Calculated properties

GaBN2 (space group Amm2) by LAK (remark: doubtful: it includes the strain energy of another functional's geometry) => E_mix (ref. BN and GaN, both P-6m2) 205.1 meV atom⁻¹